Calculated properties

Sc$_{2}$TeN in P4/mmm by DFT (PBEsol) -> θ$_{D}$ from elastic constants 431.3 K
Na$_{3}$ClBr$_{2}$ in P$\bar{3}$m1 by HSEsol+SOC -> θ$_{D}$ from elastic constants 244.3 K